r²SCAN+rVV10 run on MnAu2Zn [Fm-3m], (110) surface, 6.6 Å film finished: magnetic moment per atom = 1.1 μB per atom
r²SCAN+rVV10 run on rhombohedral Zr2VSe6 [R-3] finished: magnetic moment per atom = 0.1 μB per atom
DFT-LDA run on tetragonal Hf3Mn2Ir [P4/mmm] finished: magnetic moment per atom = 0.0 μB per atom
HSEsol run on orthorhombic Ir3CoSi2(110) [Pmc21], film 3.5 angstroms in thickness finished: magnetic moment per atom = 0.5 μB per atom
DFT (r2SCAN) run on hexagonal MnCu4In(10-10) [P63mc], film 12.7 angstroms in thickness finished: magnetic moment per atom = 0.7 μB per atom
DFT (r2SCAN) run on tetragonal Co2AgAl2 [I4/mmm] finished: magnetic moment per atom = 0.5 μB per atom
hybrid DFT (HSE06) run on cubic Rh2NiAl(110) [Fm-3m], film 8.3 angstroms in thickness finished: magnetic moment per atom = 0.5 μB per atom
DFT (PBEsol) run on tetragonal UIr2Si2 [P4/nmm] (remark: not the ground state) finished: magnetic moment per atom = 0.2 μB per atom
HISS run on monoclinic YFeF6(100) [C2/m], film 13.1 angstroms in thickness finished: magnetic moment per atom = 0.6 μB per atom
HSE12s run on trigonal NiCo2Pt [P3m1] finished: magnetic moment per atom = 1.2 μB per atom
mBEEF run on NiV2O6 [Amm2] finished: magnetic moment per atom = 0.2 μB per atom
DFT (r2SCAN) run on trigonal PdNi5 [P-3m1] finished: magnetic moment per atom = 0.7 μB per atom
DFT (r2SCAN) run on Co2AgAl [P-6m2], (11-20) surface, 5.3 Å film finished: magnetic moment per atom = 0.8 μB per atom
MGGAC run on tetragonal FePdP(100) [P4/nmm], film 5.4 angstroms in thickness finished: magnetic moment per atom = 0.8 μB per atom
DFT (r2SCAN) run on monoclinic Y2CoMnO6(010) [P21/c], film 8.3 angstroms in thickness finished: magnetic moment per atom = 0.7 μB per atom
hybrid DFT (HSE06) run on rhombohedral Mo4CoGaSe2S6 [R3m] finished: magnetic moment per atom = 0.1 μB per atom
HSE12s run on monoclinic Zr2CoS4(010) [Cm], film 3.6 angstroms in thickness finished: magnetic moment per atom = 0.1 μB per atom
HSEsol run on Co3Si [Pmmn], (100) surface, 4.0 Å film finished: magnetic moment per atom = 1.5 μB per atom
v2-sregTM run on WNiIrCo [Ama2] finished: magnetic moment per atom = 0.3 μB per atom
DFT (r2SCAN) run on orthorhombic Ni5Ge(010) [Cmmm], film 20.7 angstroms in thickness finished: magnetic moment per atom = 0.3 μB per atom
SOGGA run on Pd3Ni, (0001) slab, film thickness ~9 Å finished: magnetic moment per atom = 0.5 μB per atom
HSE12 run on rhombohedral Ti6WO12(10-11) [R-3], film 11.3 angstroms in thickness finished: magnetic moment per atom = 0.1 μB per atom
DFT-LDA run on tetragonal UCuSb2 [P4/nmm] finished: magnetic moment per atom = 0.6 μB per atom
DFT (PBEsol) run on tetragonal Sr2Ag2NiO2Se2(100) [I4/mmm], film 7.9 angstroms in thickness finished: magnetic moment per atom = 0.0 μB per atom